formula, case, theory, remark, "ΔEB(Ga 1s, initial state) with respect to the pristine-film Ga average [eV]", initial-state gallium 1s core-electron binding energy minus that of the same atom without the defect [eV]
amorphous-phase InGaZnO4, "Ga atom (bonded to 5 O; 3.00 Å from the defect) at interstitial H (charge -1; as H on metal; nearest metals Zn at 1.7 Å, In at 2.1 Å, Zn at 2.9 Å, Ga at 3.0 Å and In at 3.2 Å)", r²SCAN, "not checked against measurements; a learned potential made the glass; usually not the lowest form at this charge; includes a lasting rearrangement of the glass; without the cell's charged background, about 0.2 eV higher per unit of positive charge; with the core hole its sign may differ", -0.18, 0.15